compound, symmetry, system, theory, remark, electron effective mass [electron masses]
rhombohedral Cd₃ZnSeTe₃, R3m, at 0.5 GPa, r²SCAN, -, 0.10
monoclinic SnSi₂O₆, C2, +0.8% biaxial strain in the (001) plane, GGA-PBE, -, 0.58
orthorhombic BaSrZr₂O₆, Pmm2, -1.2% uniaxial strain along [001], DFT-LDA, doubtful: the cell's symmetry or starting geometry may have kept it from a lower structure, 0.47
orthorhombic Pb₃HfTi₂O₉, Cmmm, -, GGA-PBE, doubtful, 0.76
tetragonal Rb₂HI, P4/mmm, at 1 GPa, GGA-PBE, -, 0.42
Ba2LaTaO6, C2/m, -, r²SCAN, doubtful, 0.75
monoclinic TaVO₅, P2/m, at 5 GPa, GGA-PBEsol, -, 0.82
monoclinic MgCdCl₄, P2/m, -, PBEsol+D3, -, 0.37
monoclinic In₂Al₂S₃Se, Pm, +1.5% biaxial strain in the (010) plane, GLLB-SC, doubtful, 0.41
cubic KLaSn₂O₆, Fm3̄m, -, LDA+U, -, 0.23
monoclinic HfWO₅, C2, +2.4% biaxial strain in the (100) plane, GGA-PBEsol, -, 1.88
orthorhombic Ba₃Ti₂SnO₉, Cmmm, -2.4% uniaxial strain along [100], r²SCAN, doubtful, 1.48
monoclinic TiMoN₂O₂, C2/m, "+1% biaxial strain in the (010) plane, other dimensions held", GGA-PBEsol, -, 0.89
monoclinic HfTiO₄, P2₁/m, -, GGA-PBE, doubtful, 2.49
orthorhombic YSc₂Ga₂N₅, Immm, -, rev-vdW-DF2, doubtful, 0.50
rhombohedral Ag₂SnWO₆, R3̄, -, LAK, doubtful, 0.84